Computed values

w-AlN, N self-interstitial (N_i), net spin 1 μB at charge 0 and 0 μB at charge -1; DD-r²SCAN (remark: from an extrapolated curve; such barriers missed their lab check, and real ones can be far lower); height of the crossing point above the initial-state minimum in the configuration coordinate diagram, hole capture at q = -1: 1.91 eV
α-GaN, F–Li defect pair (F_i–Li_Ga), net spin 0 μB at charge -1 and 1 μB at charge -2; HISS (remark: a lower electronic state was found; one vibration describes it poorly; such barriers missed their lab check, and real ones can be far lower); classical electron-capture energy barrier from the crossing of the configuration-coordinate curves, initial charge -1: 0.55 eV; height of the crossing point above the initial-state minimum in the configuration coordinate diagram, hole capture at q = -2: 0.03 eV
HfZrO4 (Pc, No. 7), Fe replacing Hf (FeHf), net spin 5 μB at charge -1 and 4 μB at charge -2; r2SCAN meta-GGA (remark: the host also self-traps holes; such barriers missed their lab check, and real ones can be far lower); height of the crossing point above the initial-state minimum in the configuration coordinate diagram, hole capture at q = -2: 1.48 eV; activation barrier for capture of a hole at charge -2, Marcus model: 1.35 eV
β-Ga2O3 (C2/m), F on O's site next to a vacancy of Ga, on the Ga site with 4 O neighbours at a mean 1.84 Å and the O site with 3 Ga neighbours at a mean 1.91 Å, net spin 1 μB at charge -1 and 0 μB at charge -2, in a metastable form at charge -1; HISS (remark: the host also self-traps holes; from an extrapolated curve; such barriers missed their lab check, and real ones can be far lower); height of the crossing point above the initial-state minimum in the configuration coordinate diagram, hole capture at q = -2: 0.11 eV
4H-SiC (P63mc, No. 186), H–Cl defect pair (H_i–Cl_C), on the quasi-cubic site of C, net spin 1 μB at charge +1 and 0 μB at charge 0, in a metastable form at charge 0; r2SCAN meta-GGA (remark: depends on the cell's size; such barriers missed their lab check, and real ones can be far lower); classical electron-capture energy barrier from the crossing of the configuration-coordinate curves, initial charge +1: 0.00 eV; Marcus barrier for electron capture in charge state +1: 0.00 eV
monoclinic HfO2, H–Sn defect pair (H_i–Sn_Hf), net spin 0 μB at charge +1 and 1 μB at charge 0; HSE06 hybrid DFT (remark: one charge is never the lowest (negative U); from an extrapolated curve; such barriers missed their lab check, and real ones can be far lower); classical electron-capture energy barrier from the crossing of the configuration-coordinate curves, initial charge +1: 0.01 eV
c-Si, Te–S defect pair (TeSi–SSi), net spin 1 μB at charge +1 and 0 μB at charge 0; HISS (remark: depends on the cell's size; from an extrapolated curve; such barriers missed their lab check, and real ones can be far lower); classical electron-capture energy barrier from the crossing of the configuration-coordinate curves, initial charge +1: 0.16 eV
InGaZnO4 (P2/m), Sn on In's site next to W on In's site, with its cations ordered, on the In site with 6 O neighbours at a mean 2.19 Å and the In site with 6 O neighbours at a mean 2.19 Å, net spin 1 μB at charge +3 and 2 μB at charge +2, in a metastable form at charge +3; HISS (remark: the pair isn't bound at some charges; from an extrapolated curve; such barriers missed their lab check, and real ones can be far lower); classical electron-capture energy barrier from the crossing of the configuration-coordinate curves, initial charge +3: 0.01 eV; height of the crossing point above the initial-state minimum in the configuration coordinate diagram, hole capture at q = +2: 0.60 eV
beta-Si3N4 (P63/m, No. 176), H–C defect pair (H_i–C_N), on the N site with 3 Si neighbours at a mean 1.74 Å, net spin 1 μB at charge -1 and 0 μB at charge -2, in a metastable form at charge -1; HSE06 hybrid DFT (remark: one charge is never the lowest (negative U); the pair isn't bound at some charges; one vibration describes it poorly; such barriers missed their lab check, and real ones can be far lower); classical electron-capture energy barrier from the crossing of the configuration-coordinate curves, initial charge -1: 0.14 eV
alpha-Al2O3 (R-3c), interstitial Al, net spin 1 μB at charge 0 and 0 μB at charge -1, in a metastable form at charge 0; HSE06 hybrid DFT (remark: such barriers missed their lab check, and real ones can be far lower); classical electron-capture energy barrier from the crossing of the configuration-coordinate curves, initial charge 0: 0.03 eV; Marcus barrier for electron capture in charge state 0: 0.02 eV
rutile TiO2 (P42/mnm, No. 136), vanadium replacing Ti, net spin 1 μB at charge 0 and 2 μB at charge -1; r2SCAN meta-GGA (remark: depends on the cell's size; from an extrapolated curve; such barriers missed their lab check, and real ones can be far lower); classical electron-capture energy barrier from the crossing of the configuration-coordinate curves, initial charge 0: 0.03 eV; Marcus barrier for electron capture in charge state 0: 0.03 eV
alpha-quartz SiO2 (P3221), Zr on Si's site next to interstitial O, net spin 0 μB at charge 0 and 1 μB at charge -1; HSE06 hybrid DFT (remark: a lower electronic state was found; from an extrapolated curve; such barriers missed their lab check, and real ones can be far lower); classical electron-capture energy barrier from the crossing of the configuration-coordinate curves, initial charge 0: 0.04 eV; Marcus barrier for electron capture in charge state 0: 0.00 eV; activation barrier for capture of a hole at charge -1, Marcus model: 0.00 eV
B4 ZnO, vacancy–In defect pair (VZn–InZn), net spin 1 μB at charge 0 and 0 μB at charge -1; HISS (remark: such barriers missed their lab check, and real ones can be far lower); classical electron-capture energy barrier from the crossing of the configuration-coordinate curves, initial charge 0: 0.22 eV; Marcus barrier for electron capture in charge state 0: 0.32 eV; activation barrier for capture of a hole at charge -1, Marcus model: 0.03 eV
monoclinic ZrO2 (P21/c, No. 14), Pt replacing Zr (PtZr), net spin 1 μB at charge +1 and 0 μB at charge 0; HISS (remark: the carrier changes its orbital on the way; the host also self-traps holes; from an extrapolated curve; such barriers missed their lab check, and real ones can be far lower); height of the crossing point above the initial-state minimum in the configuration coordinate diagram, hole capture at q = 0: 0.01 eV